Simulation summary

Task: estimate the HSE06 result for orthorhombic Ba2MnAlTe5 in Cmc2_1.
Answer: calculated bandgap 0.00 eV

Q: What does HSE06 give for monoclinic Sr2LaOsO6 in P2_1/c?
A: The calculated bandgap is 2.35 eV.

Q: What does r²SCAN+rVV10 give for monoclinic C11H8Br3HgN3O in C2/m?
A: The calculated bandgap is 2.15 eV.

Q: What does HSE06 give for monoclinic C14H8ClCrHgNO3 in P2_1?
A: The calculated bandgap is 3.29 eV.

Task: estimate the HSE06 result for monoclinic K6Br5F in C2/m.
Answer: calculated bandgap 5.59 eV

Task: estimate the HSE06 result for monoclinic La(OH)2F in P2_1/m.
Answer: calculated bandgap 6.29 eV

Task: estimate the HSE06 result for monoclinic americium disulfide in P2_1/c.
Answer: calculated bandgap 0.39 eV

Q: What does HSE06 give for Cs3Rb3ZnCoO5 in Cm?
A: The calculated bandgap is 2.51 eV.